DFT results

Compound, Case, Method, Vanadium–oxo Wiberg bond order (WBO), V-OH bond order (Wiberg), Wiberg bond index between vanadium and the aqua ligand
[VO(OH)2(H2O)2](aq), "trigonal bipyramidal, doublet", ωB97M-V/SMD//B3LYP-D4 with no outer waters, 1.87, 0.66, 0.30